Simulation summary

crystal & symmetry & system & theory & remark & migration energy along [001] [eV] \\
\hline
TaN & P-6m2 & W diffusion via vacancies, occupying the Ta lattice site, associated with a missing Ta atom & HSE06 on r2SCAN geometries & not checked against measurements; a hybrid on so coarse a k-mesh is unreliable in a metal; activation energies built on it missed their lab check & 4.01 \\